Calculated properties

Crystal & Space group & Method & Volume [Å³/atom] \\
\hline
Fe$_{5}$CoGeP$_{2}$ & Pm & r²SCAN & 11.7 \\